## monoclinic HfO2(001) after amination, with bridge-bonded NH2 at 3.8 nm⁻² and bridge-bonded OH at 3.8 nm⁻², surface Hf atom (bonded to 6 O; 1.7 Å below the adsorbate-free surface's top heavy atom) beside intact adsorbed hexafluoroacetylacetone (enol), surface concentration Γ = 0.95 nm⁻²
HSE06 ΔSCF on r2SCAN+rVV10 geometries results
remark: its lab check passed, but had no case like this; the surface is metastable, as it has a lower form; its calibration, in a metal, may not carry over; at best metastable, as a reacted form is lower; a bond of the surface opens; less sure for a transition metal in a compound
core-level Hf 4f7/2 binding energy (from the vacuum level of the adsorbate-free surface, calibrated to one measured line): 20.84 eV